With r2SCAN + spin-orbit coupling, we obtain for electron carriers in Ba3 F2 O5 Sc2 (I4/mmm) a thermopower at 300 K for a doping level of 1e+18 cm⁻³ of -478 uV/K, a thermopower at 300 K for a doping level of 1e+19 cm⁻³ of -291 uV/K, a thermopower at 300 K for a doping level of 1e+20 cm⁻³ of -162 uV/K and a thermopower at 300 K for a doping level of 1e+21 cm⁻³ of -76 uV/K.
With r2SCAN + spin-orbit coupling, we obtain for valence-band holes in Al1 Bi1 O3 (Pcca) a thermopower at 300 K for a doping level of 1e+18 cm⁻³ of 591 uV/K, a thermopower at 300 K for a doping level of 1e+19 cm⁻³ of 394 uV/K, a thermopower at 300 K for a doping level of 1e+20 cm⁻³ of 211 uV/K and a thermopower at 300 K for a doping level of 1e+21 cm⁻³ of 75 uV/K.